Computed values

A (10-10) film of V6Au (about 10 Å thick ({541} on the underlying cubic axes)) was studied in DFT (PBEsol), where its vacuum work function equals 4.4 eV.
A Ge-on-As substitution (site 1 of 2) in triclinic AsTeS2 [P1] (substitution level 1/8) was studied in DFT-LDA (remark: doubtful: it includes the strain energy of another functional's geometry), where its substitution energy equals -0.6 eV.
A Cu-on-Co substitution (site 3 of 3) in tetragonal Co5Pd [P4/mmm] (20% Cu substitution) was studied in DFT (PBEsol), where its unit-cell parameter a equals 2.578 Å, its length of lattice vector c equals 10.25 Å, its avg. dopant–NN distance (12 neighbors) equals 2.523 Å and its change in average atomic volume equals 1.371 %.
Within MACE-MPA-0 (machine-learned potential), hexagonal ordered MnCoSi0.5Ge0.5 [P-6m2] is found to have a modulus of rigidity (Hill average) of 70.76 GPa, a VRH Young's modulus of 182.5 GPa, a C11 of 328.3 GPa, a C12 of 137.7 GPa, a C13 of 59.26 GPa and a C33 of 200.4 GPa.
A Pb-on-Al substitution (11-fold site) in trigonal Pt2Al3 [P-3m1] (substitution level 1/27) was studied in r2SCAN meta-GGA, where its substitution energy equals 2.6 eV.
Within r2SCAN meta-GGA, CaCu6Si2 [P4/mmm] is found to have a density of states within about 0.4 eV of the Fermi energy of 0.276 states/eV per atom.
monoclinic ordered In0.875Ga0.125Se0.625S0.375 [Pm] was studied in rVV10, where its modulus of rigidity (Hill average) equals 14.69 GPa, its VRH Young's modulus equals 37.66 GPa and its Voigt-Reuss-Hill Poisson ratio ν_VRH equals 0.282.
Within r2SCAN meta-GGA, rhombohedral Sr2PtAl [R3m] is found to have a unit-cell parameter a of 4.335 Å and a length of lattice vector c of 25.12 Å.
Se substituting for Te (10-fold site) in La2STe2 [Cmc21] (1 in 12) was studied in DFT-LDA (remark: doubtful: it includes the strain energy of another functional's geometry), where its substitution energy equals -0.6 eV.
Within TM, a (100)-oriented surface of orthorhombic HfSbTe [Immm] (d_slab = 7.7 Å) is found to have a density of states within about 0.2 eV of the Fermi energy of 0.490 states/eV per atom.
Within HSE06 hybrid DFT, a (11-20)-oriented surface of hexagonal NiCo2Ge2 [P-6m2] (d_slab = 3.9 Å) (remark: not the ground state; doubtful) is found to have a spin polarization P close to the Fermi level of 67.97 %.
A Cr-on-In substitution in monoclinic indium niobate (substitution level 1/4) was studied in DFT (PBEsol), where its theoretical widest gap in the density of states around E_F equals 1.447 eV and its theoretical ε(lowest unoccupied) − ε(highest occupied) equals 1.447 eV.
A (101)-oriented surface of tetragonal CaMg2Cu4 [I4/mcm] (d_slab = 11.1 Å) was studied in DFT-LDA, where its density of states within about 0.2 eV of the Fermi energy equals 0.403 states/eV per atom.
Within r²SCAN+SOC, a (100)-oriented surface of tetragonal Nb8Ir [I4/mmm] (d_slab = 9.7 Å) is found to have a density of states within about 0.2 eV of the Fermi energy of 1.051 states/eV per atom.
rhombohedral La2PtPd [R-3m] was studied in r2SCAN meta-GGA, where its atomic volume equals 27 Å³ per atom.
trigonal RaSr2S3 [P-3m1] was studied in HSE06 hybrid DFT, where its theoretical widest gap in the density of states around E_F equals 3.290 eV and its theoretical ε(lowest unoccupied) − ε(highest occupied) equals 3.290 eV.
Substitutional Mn (14-fold site) in cubic chromium (Cr) [Pm-3n] (substitution level 1/32) was studied in PET-OMat-S (machine-learned potential), where its substitution energy equals 0.0 eV.
Within r2SCAN meta-GGA, Hf3AlN [Cmcm] is found to have a unit-cell parameter a of 3.310 Å, a b lattice parameter of 11.34 Å, a length of lattice vector c of 8.855 Å, a D_calc of 11.52 g/cc, an average nearest-neighbor distance ⟨d_NN⟩ of 2.364 Å and a mean Hf–neighbor distance (2 nearest neighbors) of 2.247 Å. As measured, Hf3AlN (phase not stated) has a density of 11.2 g/cm³ (ceramic).
Within DFT-LDA, hexagonal Y5Ge3 [P6_3/mcm] is found to have a density of states within about 0.4 eV of the Fermi energy of 0.671 states/eV per atom.
A Fe-on-Cu substitution in orthorhombic copper(I) dicyanamide (CuC2N3) [Cmcm] (substitution level 1/6) was studied in DFT-LDA (remark: doubtful), where its total magnetic moment per cell equals 3 Bohr magnetons and its maximum local spin moment equals 2.917 Bohr magnetons.
Sn substituting for Ga in Sc3RuGa2Al3 [P31m] (1 in 6) was studied in SCAN+rVV10, where its density of states within about 0.4 eV of the Fermi energy equals 0.467 states/eV per atom.
Within SG4, VRuGa [I4mm] is found to have a density of states within about 0.2 eV of the Fermi energy of 0.511 states/eV per atom and a Fermi velocity averaged over the Fermi surface of 3.226 10⁵ m/s.
Within HSE06 hybrid DFT, a Li-on-Cu substitution in L12 PdCu3 [Pm-3m] (16.7% Li substitution) is found to have a density of states within about 0.4 eV of the Fermi energy of 0.223 states/eV per atom.
Within r2SCAN meta-GGA, a (10-10)-oriented surface of hexagonal CaPt2 [P6_3/mmc] (d_slab = 13.9 Å) is found to have a density of states within about 0.2 eV of the Fermi energy of 0.583 states/eV per atom.
Neutral interstitial Al in trigonal In2Al4P5Sb [P3m1] (36-atom supercell, referenced to the pure elements) was studied in r2SCAN meta-GGA, where its ΔE_f equals 3.3 eV.
A Si-on-C substitution (site 1 of 3) in rhombohedral Ti4MoC5 [R-3m] (substitution level 1/20) was studied in r²SCAN+SOC, where its substitution energy equals 3.8 eV.
Within DFT (PBEsol), orthorhombic Y2ScAu [Imm2] is found to have an atomic volume of 25 Å³ per atom.
A (010)-oriented surface of orthorhombic Cs2LiSb [Cmcm] (d_slab = 13.1 Å) was studied in r2SCAN meta-GGA, where its surface energy equals 0.5 J m⁻².
monoclinic Hf2ZrSnSe7S [Cm] was studied in rev-vdW-DF2, where its heat of formation equals -1.1 eV/atom.
A Sc-on-Ti substitution in monoclinic titanium trisulfide (TiS3) [P2_1/m] (substitution level 1/8) was studied in rev-vdW-DF2, where its substitution energy equals -0.1 eV.
Within DFT (PBEsol), a (100) slab of Zr2PdH2 (~8 Å thick, outermost H replaced by F) is found to have a thickness t measured between outermost atomic centres of 7.205 Å and a minimum distance d_min from a substitution site to any atom in the rest of the slab of 2.267 Å.
monoclinic Eu2CN2Cl2 [C2/m] was studied in HSE12, where its theoretical energy gap equals 3.7 eV.